crystal; space group; system; theory; remark; result
B3 AlAs; -; point defect Mo_Al, defect charge +1, spin moment 2 μB, concentration 1·10²⁰ cm⁻³, neglecting scattering by free electrons and holes; HSE06 (partly with r2SCAN force constants) + T-matrix and Boltzmann transport; "the same calculation in r2SCAN missed its lab check on dopants that give free carriers; leaves out scattering by the defect's spin or reorientation"; κL (300 K, defect mass perturbation only) 48.9 W/m-K
3C-SiC; F-43m; interstitial P, charge +5, no free-carrier scattering, 1e20 defects/cm³; HSE06 (partly with r2SCAN force constants) + T-matrix and Boltzmann transport; "the same calculation in r2SCAN missed its lab check on dopants that give free carriers; the defect's scattering is probably a little low; may not be converged in the phonon mesh"; lattice thermal conductivity at room temperature with defect scattering from force-constant changes only (defect mass neglected) 281 W/m-K